Simulation summary

Compound	Case	Theory	Remark	Result
(2×1) Si(100) with Cl on every dimer atom, one each	etch step (*O)2(*SiCl)SiCl + Cl(g) → (*O)(*SiCl)SiCl2 + *O• (Cl• breaking the Si-O back bond, from the Si side; O inserted in two of its back bonds), 1.18 nm² cell	HSE06-D3(BJ)//r2SCAN+rVV10 with a ωB97M-V cluster correction	r2SCAN+rVV10 missed its lab check on barriers; a lower path may exist; any barrier to the etchant's arrival is left out; its electronic state is in doubt; other bonds change too; semilocal DFT tends to lower or remove radicals' barriers; the saddle covers only a later part of the step; the saddle covers only part of the step	activation barrier in the reverse direction 1.42 eV
reaction Al(C2H5)2(acac)* → Al(C2H5)2* + acac* on Al/Cu-terminated θ-CuAl2(101)	acac: acetylacetonate	rev-vdW-DF2	the barrier may be far too high, as the path may not begin at the reactant's lowest pose; DFT didn't follow the whole path	length of the breaking Al-O bond in the transition state 1.81 angstrom; modulus of the imaginary harmonic frequency of the transition structure on a rigid slab 69 cm-1; net QTAIM charge on the adsorbate in the transition state -1.39 e; zero-point energy correction to the forward activation energy -0.03 eV